Computed values

According to OFR2, Ru2B3 (No. 194) ((11-20) biaxial strain, ε = +2%) has a computed Eg of 0.00 eV.
At the revPBE0 level, Ga2AlB2As5 (No. 8) shows a computed Eg of 1.96 eV.
According to PBEsol, Fe2Pt (No. 227) (parallel spin alignment) has an average volume per atom of 12.3 Å³ per atom.
At the PBEsol level, Mg4CuGa (No. 97) shows a D(E) averaged from about 0.2 eV below to about 0.2 eV above EF of 0.378 states/eV per atom.